Formula  Symmetry  System  Theory  Remark  Surface energy [J m-2]
TlCu3In6GeSe13  R3  (01-12) surface  r²SCAN+rVV10  -  0.51
BeCdZn2P4  P21  (100) surface  r2SCAN  -  0.64
(1 0 5)-oriented tetragonal Cu₂In₉O₂N₆ surface  I4̄m2  -  r2SCAN  -  1.04
(0001)-oriented trigonal LiLuMg₁₈Se₁₆S₄ surface  P3m1  -  r²SCAN+rVV10  -  0.34
(0 1 7)-oriented orthorhombic Fe₅IrB₂ surface  Amm2  -  r2SCAN  -  2.46
(0001)-oriented hexagonal Sc₂MoTc₃ surface  P6₃/mmc  -  r2SCAN  -  2.36
(1 1 0)-oriented cubic LiScAl₂ surface  Fm3̄m  -  r²SCAN+rVV10  -  1.15
(2 1 1)-oriented cubic Ni₂In₂O₇ surface  Fd3̄m  without spin polarization  r²SCAN+U  may be polar  1.94
(0 3 1)-oriented orthorhombic KNa₅(O₂)₃ surface  Amm2  -  r2SCAN  -  0.55
OsBeGe  Fdd2  (100) surface  r2SCAN  -  2.16
(1 0 2)-oriented tetragonal RbSnBi surface  I4̄2d  -  r2SCAN  -  0.20
Ni3Ge  I4/mmm  (114) surface, no spin  r2SCAN  perhaps lowered by a distortion  1.91
(1 1 1)-oriented cubic LiPd₂As surface  Fm3̄m  -  PBEsol  perhaps lowered by a distortion  0.90
(1 0 1̄)-oriented monoclinic BaCa₆Pd₃O₁₂ surface  C2  -  r2SCAN  -  1.18
(1 0 1̄)-oriented monoclinic SrNb₂O₆ surface  -  -  r2SCAN  -  1.02
(2 1 0)-oriented cubic AcAlO₃ surface  Pm3̄m  -  r2SCAN  -  1.62